| Crystal | Theory | Remark | Mn–C bond distance (reacting bond, first reactant) [Å] | Mayer bond index for the Mn-C bond that reacts in the first reactant | Hirshfeld atomic charge on manganese in reactant 1 [e] |
|---|---|---|---|---|---|
| gas-phase silylation MnCp2 + SiH4 → Mn(SiH3)Cp + CpH | ωB97X-D3(BJ) | a ground state's spin is unsure | 2.39 | 1.41 | 0.37 |